AcI2F [R3m] was studied in r2SCAN+rVV10, where its electron mass m* in the basal (ab) plane equals 0.53 mₑ and its conduction-band effective mass along c equals 9.3 mₑ.
Within DFT-r2SCAN, CdGeO3 (cadmium metagermanate) [C2/c] is found to have an electron effective mass along a direction 18° from the reciprocal axis c* of 0.26 mₑ, an electron effective mass along a direction 18° from [100] of 0.30 mₑ and a m_e* along b of 0.31 mₑ.
Within DFT-r2SCAN, NbGaBa4O8 [P21/c] is found to have a m_e* along b of 0.65 mₑ and an electron m* (∥ a) of 12 mₑ.
Sn3GeO8 [Immm] was studied in DFT-r2SCAN, where its electron m* (∥ a) equals 0.20 mₑ, its m_e* along b equals 0.24 mₑ and its conduction-band effective mass along c equals 0.25 mₑ.
Within r2SCAN+rVV10, Fr2S2 [Immm] is found to have a conduction-band effective mass along c of 0.47 mₑ, an electron m* (∥ a) of 0.50 mₑ and a m_e* along b of 0.65 mₑ.
TlAgGa2Cl8 [R-3] was studied in r2SCAN+rVV10, where its electron mass m* in the basal (ab) plane equals 0.55 mₑ and its conduction-band effective mass along c equals 27 mₑ.
CrCs2I2Cl2 [Cmce] was studied in r2SCAN+U+rVV10, where its conduction-band effective mass along c equals 2.8 mₑ, its electron m* (∥ a) equals 3.1 mₑ and its m_e* along b equals 5.0 mₑ.
Li6Co2OF11 [P1] was studied in r2SCAN+U, where its electron effective mass at 6° from the b axis equals 8.5 mₑ and its electron effective mass along a direction 11° from the reciprocal axis c* equals 15 mₑ.